First-principles data

| Crystal | Space group | Method | Result |
|---|---|---|---|
| Y₂PH₃ | P3̄m1, no. 164 | r²SCANh | formation energy -1.11 eV/atom |
| Cs₃CuCoO₅ | C2/m, no. 12 | PBEsol | largest atomic moment 1.72 μB; magnetisation 0.00 T; lead of parallel spins over the best other order -3 meV per magnetic atom |
| MgHfF₆ | P312, no. 149 | r²SCAN0 | calculated band gap 11.45 eV |
| rubidium hexafluoronickelate(IV) | Fm3̄m, no. 225 | PBE | density 3.52 g/cm³; energy above competing phases -120 meV/atom; cohesive energy 3.70 eV/atom |
| VMn₂H₂ | C2/m, no. 12 | r2SCAN | formation energy -0.13 eV/atom |
| ordered KGe₀.₅Si₀.₅ | C2/c, no. 15 | r2SCAN | density 2.33 g/cm³; energy above competing phases 10 meV/atom; cohesive energy 2.77 eV/atom |
| GeCF8 | F-43m | r²SCAN+D4 | density 2.52 g/cm³; energy above competing phases 23 meV/atom |
| SrTiN₂ | I4̄2d, no. 122 | r²SCANh | magnetic moment 0.00 μB/atom |